When GaBN2 [P3m1] is calculated with PET-OMat-S (machine-learned potential), the enthalpy of formation is -0.5 eV atom⁻¹.